DFT results

At the r2SCAN with semicore states level, an O atom (bonded to 3 Ga at 1.84 to 2.02 Å) in amorphous indium gallium zinc oxide with an atomic ratio of In:Ga:Zn = 1:2:1 (defect-free, quenched sample 1) (remark: such values missed their lab check; a learned potential made the glass; the sign means little, as η is near 1) shows a ¹⁷O quadrupolar coupling constant C_Q of 3.40 MHz.